BaAg2 (P6/mmm)
functional: PBEsol + Boltzmann transport with electron-phonon scattering
remark: the same calculation in r2SCAN missed its lab check
phonon-limited resistivity at 295 K (along a): 12.4 μΩ cm
phonon-limited resistivity at 295 K (along c): 21.6 μΩ cm
phonon-limited resistivity at 295 K (from the conductivity's mean over directions): 14.5 μΩ cm
electron mean free path at 295 K, as ρλ over the phonon-limited resistivity: 15.0 nm

zincblende SiGe, chromium replacing silicon, atomically ordered alloy, net magnetization 2 μB/cell (q = 0), 3 μB/cell (q = -1)
functional: HISS
remark: may be a broken-symmetry spin state; such values missed their lab check
vertical emission energy if radiative (electron capture at charge 0): 0.46 eV
vertical photoionization energy (electron release from charge -1): 0.73 eV
vertical emission energy if radiative (hole capture at charge -1): 0.62 eV
vertical photoionization energy (hole release from charge 0): 0.89 eV

gaseous C6HF5, name: pentafluorobenzene
functional: ωB97M-V//ωB97X-D3(BJ)
vertical ionization energy: 9.78 eV
adiabatic ionization energy: 9.41 eV
adiabatic electron affinity: 0.20 eV

undercoordinated As with one dangling bond, two bonds to Ga and one to Al near the interface of Al2O3-capped, As-terminated GaAs(001), 1.0 Å into the GaAs from interface 2, the lower As-terminated (001) face of GaAs against Al2O3, total charge 0, reaction: among the atoms of As• + HF, a step that breaks As-H and Al-F and forms As-H and Al-F
functional: r2SCAN
remark: one path at one site in one model; an end point may not be fully relaxed; not checked against measurements
reaction energy (final less initial state): 1.12 eV

NiAl (Pm-3m), Br trapped at a vacancy of Al
functional: PBEsol on rescaled r2SCAN geometries
remark: not checked against measurements; the small cell strains the interstitial, raising its energy; the lone vacancy reconstructs, with one Ni atom moved from its own site to a site of Al
log10 of the vacancies per host atom needed to trap half of the Br (100 °C): -72.9
log10 of the vacancies per host atom needed to trap half of the Br (400 °C): -40.2
log10 of the vacancies per host atom needed to trap half of the Br (800 °C): -25.0

gaseous Rh(MeCp)(CO)⁻, doublet, anion of: carbonyl(methylcyclopentadienyl)rhodium
functional: ωB97X-D3(BJ)
zero-point energy: 3.205 eV

Ti5Si3 (P63/mcm), lithium interstitial
functional: RPBE on r2SCAN geometries
remark: not checked against measurements
solution energy (against bulk Li): 1.87 eV

a-SiOCN (11 at.% H, Si40O40N18C10H14 supercell), reaction Si-O + H2O → Si-OH + H-O of one molecule with one Si-O bond, in the product formed at one typical bond 1.62 Å long, which had 3 O and 1 N around the attacked silicon and 2 Si around the outgoing oxygen at 120° to the bond
functional: r2SCAN+rVV10
remark: the glass is a bond-switching model; the attacked bond doesn't fully break
distance from the attacked Si to the leaving O: 1.82 Å
distance from the attacked Si to the molecule's O: 1.69 Å
distance from the molecule's O to the transferred H: 3.32 Å
distance from the leaving O to the transferred H: 0.99 Å

F atom loss from gaseous CuFCl to form CuCl
functional: r2SCAN-D4//ωB97X-D3(BJ)
remark: not checked against measurements; an electronic state is unsure
bond dissociation energy at 0 K: 3.81 eV

clean Si(111)-2×2 with adatoms, band of the antisymmetric deformation of CH3 bonded to Si (2 modes per cell) at the reacting site after the step SiH3CH3(g) → SiH2CH3* + H* (at an adatom and the nearest rest atom (bare Si and bare Si)), 1.5 nm² cell
functional: PBEsol
remark: the product may have lower forms
harmonic wavenumber (intensity-weighted mean): 1373 cm-1

gas-phase DI channel e⁻ + SnHBr → 2e⁻ + SnH⁺ + Br
functional: ωB97M-V//ωB97X-D3(BJ)
remark: not checked against measurements
thermochemical threshold energy at 0 K: 10.50 eV

tetragonal SrTiO3 (I4/mcm), Al on Ti's site, charge -1, atom: Ti with 6 O at 1.90 to 2.05 Å, 3.8 Å from the defect
functional: r2SCAN ΔSCF
remark: such values missed their lab check, which had only other elements
core-level Ti 2p binding-energy shift (relative to the perfect crystal): -0.06 eV
initial-state part of the Ti 2p shift (relative to the perfect crystal): -0.09 eV
final-state (screening) part of the Ti 2p shift (relative to the perfect crystal): 0.03 eV

GaAl7N8 (Cm), beryllium replacing gallium, ordered phase of the alloy, optimal growth conditions for incorporation, chemical potentials of -1.33 eV (Be) and -0.27 eV (Ga) relative to their elemental references
functional: r2SCAN with HSE06 band edges + a polaron self-interaction correction
remark: not checked against measurements
formation energy with Fermi level at valence band top (charge 0): 2.37 eV

neutral C atom interacting with a neutral Ni atom in vacuum, lowest-energy state found, zero impact parameter, as a function of c.m. collision energy
functional: scalar-relativistic MP2
remark: not checked against measurements; far from CCSD(T), as second order isn't enough
distance of closest approach (at 1 eV): 1.148 Å
distance of closest approach (at 3 eV): 1.115 Å
distance of closest approach (at 10 eV): 1.027 Å

a regular O atom near the interface of amorphous HfO2 on amorphous In3GaZn2O8, 2.5 Å into the amorphous In3GaZn2O8 from interface 1, total charge +1, reaction: O-H → H on another O, sought towards the channel's middle
functional: r2SCAN
remark: one path at one site in one model; not checked against measurements
forward barrier: 0.29 eV
reverse barrier: 0.87 eV
reaction energy (final less initial state): -0.59 eV

amorphous In-Ga-Zn oxide (In:Ga:Zn = 10:1:1), In atom (bonded to 6 O; 3.54 Å from the defect) at an O vacancy holding one H (charge -1; as H on metal; the missing O was bonded to 4 In; nearest metals In at 2.2 Å, In at 2.2 Å, In at 2.2 Å, In at 2.3 Å and In at 3.6 Å)
functional: LAK on r2SCAN geometries
remark: such values missed their lab check, which had only other elements; a learned potential made the glass; it may ionize in a larger cell; metals trap two of the electrons, and in HSE06 such forms are almost never as stable as charge +1
quadrupole coupling C_Q of ¹¹⁵In: -225 MHz

N vacancy in a TaN(001)–a-Al2O3–TaN(001) sandwich containing 4.8 surplus O atoms per nm², electrode surface layer at interface 1, local coordination 5×Ta, areal concentration 8.0×10¹³ cm⁻²
functional: HSE06
remark: one site in one model; includes a wider rearrangement of the stack; not checked against measurements
formation energy at the electrode's Fermi level (against N2 molecules): 2.13 eV

amorphous phase of In-Ga-Zn-O with 1:3:6 cation stoichiometry, Ga atom (neighbours O at 1.85, 1.86, 1.87 and 1.91 Å; nearest metal Zn at 2.83 Å; 4.55 Å from the defect) at an O vacancy (charge +1; the missing O was bonded to 1 In, 1 Ga and 2 Zn; nearest metals Zn at 1.8 Å, Zn at 1.9 Å, Ga at 2.3 Å, In at 2.5 Å and Zn at 2.8 Å)
functional: HSE06 on r2SCAN geometries
remark: not checked against measurements; a learned potential made the glass; this method's Ga and In couplings were 30 to 70% too small in two measured radicals; the isotropic part lacks core polarization; this form is never the stable one in HSE06
isotropic ⁶⁹Ga hyperfine coupling: 40.9 MHz
principal ⁶⁹Ga hyperfine value (smallest in size): 39.2 MHz
principal ⁶⁹Ga hyperfine value (middle in size): 39.5 MHz
principal ⁶⁹Ga hyperfine value (largest in size): 43.8 MHz

gas-phase reaction Zr(NMe2)4(NHMe2) → Zr(NMe2)4 + HNMe2
functional: a collision-limit estimate on PBE0-D3(BJ)
remark: not checked against measurements; at the collision or kT/h limit
log10 of an upper bound on the high-pressure rate constant in s⁻¹ (200 °C): 13.0

reaction [Al(C2O4)(H2O)4]⁺(aq) ⇌ [Al(C2O4)(OH)(H2O)3](aq) + H⁺(aq), ligand, in any protonation state: oxalate
functional: ωB97M-V/SMD//B3LYP-D4 with no outer waters and a literature proton hydration energy
remark: this method missed its lab check; the method's mean absolute error on like measurements is 4.1 log units
pKa at 25 °C: -1.0
standard Gibbs energy of reaction at 25 °C: -6.0 kJ/mol

alpha-quartz SiO2 (P3221), B on Si's site next to Hf on Si's site, charge -1, atom: B with 4 O at 1.46 to 1.49 Å, part of the defect
functional: HSE06 ΔSCF on r2SCAN geometries
remark: such values missed their lab check, which had only other elements
core-level B 1s binding-energy shift (relative to B on Si's site at charge -1): -0.40 eV

one added water molecule (whole or as two hydroxyls) in amorphous In-Ga oxide (In:Ga = 1:1), at a site beside a void where it rests at charge 0 as two hydroxyls, with O bonded to Ga at 1.87 Å, In at 2.08 Å, and O bonded to Ga at 2.03 Å, In at 2.17 Å
functional: HISS
remark: a learned potential made the glass; not checked against measurements, and a related check on crystals missed; one site in one model
energy as two hydroxyls less that as the whole molecule: -0.38 eV

AuCu3-type ScIn3 (Pm-3m), r2SCAN structure
functional: PBEsol
mean Fermi velocity: 8.33 ×10⁵ m/s

reaction Rh(acac)3(g) → Rh(s) + 27/4 C(s) + 3 CO2(g) + 21/4 CH4(g), acac: acetylacetonate
functional: r2SCAN+rVV10//rev-vdW-DF2
remark: this method missed its lab check, putting depositions too far uphill
electronic reaction energy: -3.84 eV
reaction free energy with each gas at 1 bar (200 °C): -8.94 eV
reaction free energy with each gas at 1 bar (300 °C): -9.89 eV
reaction free energy with each gas at 1 bar (400 °C): -10.83 eV

hydroxylated monoclinic HfO2(-111), with 2.3 terminal OH and 2.3 bridging OH per nm², C atom (bonded to 3 H and C) of intact adsorbed butanal, coverage 0.76 per nm²
functional: HSE06 ΔSCF on r2SCAN+rVV10 geometries
remark: its lab check passed, but had no case like this; a bond of the surface opens
core-level C 1s binding energy (from the vacuum level of the adsorbate-free surface, calibrated to one measured line): 289.75 eV

isolated silver adatom on an unsupported 2H-WSe2 monolayer
functional: HSE06
most stable charge with Fermi level in mid gap: 0.00 e
highest stable charge: 1 e
lowest stable charge: 0.00 e

aqueous [MoO(O2)3]²⁻, roughly pentagonal bipyramidal, singlet, ligand bound by 6 O; ligand, in any protonation state: peroxide
functional: ωB97M-V/SMD//B3LYP-D4 with no outer waters
intrinsic atomic orbital charge on Mo: 1.81 e
mean intrinsic atomic orbital charge per O2 ligand: -1.04 e
intrinsic atomic orbital charge on the oxo ligand: -0.68 e

bare (111) face of platinum, reaction HfCpCl3 → HfCl3* + C5H5* (HfCpCl3 = trichloro(cyclopentadienyl)hafnium), lateral cell area: 1.07 nm²
functional: rev-vdW-DF2//r2SCAN+rVV10
remark: not checked against measurements; its electronic state is in doubt
reaction energy (from the separated reactants to the adsorbed products): -2.93 eV

amorphous phase of In-Ga-Zn-O with 2:1:1 cation stoichiometry, O atom (neighbours Zn at 1.91 Å (which has 4 O), Zn at 1.98 Å (4 O), In at 2.20 Å (5 O), In at 2.39 Å (6 O); 2.67 Å from the defect) at an O vacancy (charge +2; the missing O was bonded to 3 In and 1 Zn; nearest metals In at 2.2 Å, In at 2.6 Å, Zn at 2.7 Å, In at 2.7 Å and In at 3.3 Å)
functional: LAK on r2SCAN geometries
remark: such values missed their lab check; a learned potential made the glass; includes a lasting rearrangement of the glass
quadrupole coupling C_Q of ¹⁷O: 1.03 MHz
field-gradient asymmetry η: 0.60

CH3NHC on the (111) surface of iridium
functional: rev-vdW-DF2
shortest bond from adsorbate C to surface Ir: 2.00 Å
longest C-N bond length within the adsorbate: 1.46 Å
N-H bond length within the adsorbate: 1.02 Å
C-H bond length within the adsorbate: 1.10 Å

gas-phase reaction MgCp2(OH2) → MgCp2 + H2O
functional: a collision-limit estimate on ωB97M-V//PBE0-D3(BJ)
remark: not checked against measurements
log10 of an upper bound on the high-pressure rate constant in s⁻¹ (200 °C): 12.9

SiH2(ads) → SiH(ads) + H(ads) on Si-terminated NiSi2(111)
functional: harmonic transition-state theory on RPBE//rev-vdW-DF2
log10 of the forward rate constant in s⁻¹ (200 °C): 9.7
log10 of the forward rate constant in s⁻¹ (300 °C): 10.3
log10 of the forward rate constant in s⁻¹ (400 °C): 10.7
log10 of the backward rate constant in s⁻¹ (300 °C, per site at unit coverages): 8.9